Computed values

Task: estimate the HSE06 on r2SCAN geometries result for an O atom (bonded to 1 In and 2 Ga; 2.61 Å from the defect) at an O vacancy holding one H (charge -1; as H on metal; the missing O was bonded to 2 In and 1 Ga; nearest metals In at 1.9 Å, In at 2.5 Å, Ga at 3.1 Å, Ga at 3.7 Å and Ga at 3.8 Å) in amorphous form of InGaZnO₄ (remark: such values missed their lab check; a learned potential made the glass; it may ionize in a larger cell; metals trap two of the electrons, and in HSE06 such forms are almost never as stable as charge +1).
Answer: ¹⁷O QCC (C_Q) 7.05 MHz